## HfTiMoCo [#99]
LDA results
mean density of states in a window of roughly ±0.2 eV centred on EF: 0.963 states/eV per atom
⟨vF⟩: 2.856 10⁵ m/s
maximum atom-resolved spin moment: 0.000 Bohr magnetons

## TaAu [P4/nmm], 4 + 4 superlattice
r2SCAN results
mean density of states in a window of roughly ±0.4 eV centred on EF: 0.543 states/eV per atom

## BeZn₂OTe₂ [#186]
r2SCAN results
average volume per atom: 21.0 Å³ per atom

## Nb₂Ru₅Ir [#38]
PBEsol results
formation energy from the elements: -0.21 eV/atom

## Pt₂CuAl [#47]
PBEsol results
average volume per atom: 13.6 Å³ per atom

## TiWGe [#189]
PBEsol results
average volume per atom: 15.4 Å³ per atom

## Mg₃YPd₄ [#123]
PBEsol results
formation energy from the elements: -0.73 eV/atom

## Ga₃BP₄ [#160]
optB88-vdW results
hole effective mass (harmonic mean over directions): 0.213 mₑ